Calculated properties

GaMg₂Sn (space group P4/mmm) by r²SCAN -> unscreened Drude plasma frequency ħω_p 8.81 eV, minimum unscreened plasma energy over polarizations 8.59 eV, first (lowest) plasmon energy 13.10 eV, −ε1/ε2 at 633 nm 0.15, opaque-surface solar absorptance α_sol 19 %, visible light transmittance of a 10 nm film 14 %
AuTiV (space group P4/nmm) by r²SCAN -> unscreened Drude plasma frequency ħω_p 1.95 eV, first (lowest) plasmon energy 12.78 eV, opaque-surface solar absorptance α_sol 46 %, visible light transmittance of a 10 nm film 17 %, hyperbolic bandwidth 0.00 eV, average interband ε₂ between 800 and 2500 nm 28
Ca4AuBi2 (space group R-3m) by r2SCAN+rVV10 -> unscreened Drude plasma frequency ħω_p 2.52 eV, first (lowest) plasmon energy 10.56 eV, opaque-surface solar absorptance α_sol 60 %, visible light transmittance of a 10 nm film 35 %, hyperbolic bandwidth 0.00 eV, average interband ε₂ between 800 and 2500 nm 10
AlPd₃Ti (space group Cmcm) by r²SCAN -> unscreened Drude plasma frequency ħω_p 4.15 eV, minimum unscreened plasma energy over polarizations 1.95 eV, first (lowest) plasmon energy 12.77 eV, opaque-surface solar absorptance α_sol 44 %, visible light transmittance of a 10 nm film 27 %, hyperbolic bandwidth 0.15 eV
InRh₂Y (space group P4/mmm) by r²SCAN -> unscreened Drude plasma frequency ħω_p 2.72 eV, minimum unscreened plasma energy over polarizations 2.50 eV, first (lowest) plasmon energy 12.46 eV, interband threshold energy Eib 0.47 eV, opaque-surface solar absorptance α_sol 43 %, visible light transmittance of a 10 nm film 21 %
Al₄RuY (space group Pmma) by r²SCAN -> unscreened Drude plasma frequency ħω_p 3.81 eV, minimum unscreened plasma energy over polarizations 3.21 eV, first (lowest) plasmon energy 16.04 eV, opaque-surface solar absorptance α_sol 47 %, visible light transmittance of a 10 nm film 23 %, hyperbolic bandwidth 0.00 eV
Ba₃Nb₂O₇ (space group I4/mmm) by r²SCAN -> unscreened Drude plasma frequency ħω_p 3.30 eV, minimum unscreened plasma energy over polarizations 0.95 eV, first (lowest) plasmon energy 1.96 eV, width of the transparency window above the plasmon 2.36 eV, opaque-surface solar absorptance α_sol 52 %, visible light transmittance of a 10 nm film 97 %
CrNiV₂ (space group P4/mmm) by r²SCAN -> unscreened Drude plasma frequency ħω_p 3.89 eV, minimum unscreened plasma energy over polarizations 3.42 eV, first (lowest) plasmon energy 15.93 eV, opaque-surface solar absorptance α_sol 41 %, visible light transmittance of a 10 nm film 17 %, hyperbolic bandwidth 0.00 eV
Pt₄ScTa (space group C2/m) by r²SCAN -> unscreened Drude plasma frequency ħω_p 4.78 eV, minimum unscreened plasma energy over polarizations 3.37 eV, first (lowest) plasmon energy 12.08 eV, opaque-surface solar absorptance α_sol 45 %, visible light transmittance of a 10 nm film 26 %, hyperbolic bandwidth 0.00 eV
AuBa₂Zn (space group Amm2) by r²SCAN -> unscreened Drude plasma frequency ħω_p 3.22 eV, minimum unscreened plasma energy over polarizations 2.49 eV, first (lowest) plasmon energy 7.39 eV, −ε1/ε2 at 633 nm 1.1, opaque-surface solar absorptance α_sol 38 %, visible light transmittance of a 10 nm film 51 %
La2RhGa2 (space group C2/m) by r²SCAN -> unscreened Drude plasma frequency ħω_p 2.38 eV, minimum unscreened plasma energy over polarizations 2.02 eV, first (lowest) plasmon energy 12.51 eV, −ε1/ε2 at 633 nm 0.03, opaque-surface solar absorptance α_sol 43 %, visible light transmittance of a 10 nm film 23 %
In₄Pd₂SrY (space group Amm2) by r²SCAN -> unscreened Drude plasma frequency ħω_p 3.94 eV, minimum unscreened plasma energy over polarizations 3.74 eV, first (lowest) plasmon energy 11.81 eV, −ε1/ε2 at 633 nm 0.08, opaque-surface solar absorptance α_sol 41 %, visible light transmittance of a 10 nm film 25 %
Bi₂InPd₃ (space group Cmcm) by r²SCAN -> unscreened Drude plasma frequency ħω_p 4.71 eV, minimum unscreened plasma energy over polarizations 4.64 eV, first (lowest) plasmon energy 11.12 eV, −ε1/ε2 at 633 nm 1.0, opaque-surface solar absorptance α_sol 28 %, visible light transmittance of a 10 nm film 30 %
CoFeHf₂ (space group Fm3̄m) by r²SCAN -> unscreened Drude plasma frequency ħω_p 4.63 eV, first (lowest) plasmon energy 18.67 eV, opaque-surface solar absorptance α_sol 49 %, visible light transmittance of a 10 nm film 22 %, average interband ε₂ between 800 and 2500 nm 15
Ge₃PtSr₂ (space group Fmmm) by r²SCAN -> unscreened Drude plasma frequency ħω_p 3.13 eV, minimum unscreened plasma energy over polarizations 1.88 eV, first (lowest) plasmon energy 13.18 eV, opaque-surface solar absorptance α_sol 56 %, visible light transmittance of a 10 nm film 33 %, hyperbolic bandwidth 0.00 eV
InPt₂Zr₂ (space group P4₂/mnm) by r²SCAN -> unscreened Drude plasma frequency ħω_p 3.32 eV, minimum unscreened plasma energy over polarizations 2.47 eV, first (lowest) plasmon energy 13.22 eV, opaque-surface solar absorptance α_sol 43 %, visible light transmittance of a 10 nm film 21 %, hyperbolic bandwidth 0.00 eV
AlAu₄Y₂ (space group R3̄m) by r²SCAN -> unscreened Drude plasma frequency ħω_p 3.90 eV, minimum unscreened plasma energy over polarizations 3.38 eV, first (lowest) plasmon energy 12.47 eV, −ε1/ε2 at 633 nm 0.26, opaque-surface solar absorptance α_sol 41 %, visible light transmittance of a 10 nm film 35 %
Y5Zn2Sn (space group I4/mcm) by r²SCAN -> unscreened Drude plasma frequency ħω_p 1.75 eV, minimum unscreened plasma energy over polarizations 1.40 eV, first (lowest) plasmon energy 13.04 eV, −ε1/ε2 at 633 nm 0.38, opaque-surface solar absorptance α_sol 45 %, visible light transmittance of a 10 nm film 44 %
CaIn₂Mg (space group P4/mmm) by r²SCAN -> unscreened Drude plasma frequency ħω_p 6.79 eV, minimum unscreened plasma energy over polarizations 6.60 eV, first (lowest) plasmon energy 11.47 eV, −ε1/ε2 at 633 nm 1.3, opaque-surface solar absorptance α_sol 23 %, visible light transmittance of a 10 nm film 26 %
ordered Ta₀.₅Nb₂.₅Ru₂ (space group C2/m) by r²SCAN -> unscreened Drude plasma frequency ħω_p 4.06 eV, minimum unscreened plasma energy over polarizations 3.63 eV, first (lowest) plasmon energy 10.71 eV, opaque-surface solar absorptance α_sol 36 %, visible light transmittance of a 10 nm film 10 %, hyperbolic bandwidth 0.00 eV
Mn₂NdSi₂ (space group I4/mmm) by r²SCAN -> unscreened Drude plasma frequency ħω_p 2.44 eV, minimum unscreened plasma energy over polarizations 2.21 eV, first (lowest) plasmon energy 15.48 eV, opaque-surface solar absorptance α_sol 52 %, visible light transmittance of a 10 nm film 21 %, hyperbolic bandwidth 0.00 eV
Ca2Zn2In (space group Immm) by r²SCAN -> unscreened Drude plasma frequency ħω_p 4.65 eV, minimum unscreened plasma energy over polarizations 4.33 eV, first (lowest) plasmon energy 10.89 eV, −ε1/ε2 at 633 nm 1.1, opaque-surface solar absorptance α_sol 35 %, visible light transmittance of a 10 nm film 34 %
CuRh₂Sr (space group R3m) by r²SCAN -> unscreened Drude plasma frequency ħω_p 3.73 eV, minimum unscreened plasma energy over polarizations 1.91 eV, first (lowest) plasmon energy 7.24 eV, opaque-surface solar absorptance α_sol 47 %, visible light transmittance of a 10 nm film 24 %, hyperbolic bandwidth 0.00 eV
AlLa₄Mg₃ (space group R3̄m) by r²SCAN -> unscreened Drude plasma frequency ħω_p 2.48 eV, minimum unscreened plasma energy over polarizations 2.28 eV, first (lowest) plasmon energy 5.00 eV, −ε1/ε2 at 633 nm 0.23, opaque-surface solar absorptance α_sol 40 %, visible light transmittance of a 10 nm film 22 %